* reaction Cu(hfac)2(g) + H2(g) → Cu(s) + 2 Hhfac(g), Hhfac: hexafluoroacetylacetone (enol), hfac: hexafluoroacetylacetonate: ωB97M-V with measured sublimation enthalpies (remark: this method missed its lab check) reaction enthalpy ΔH at T = 298 K -0.68 eV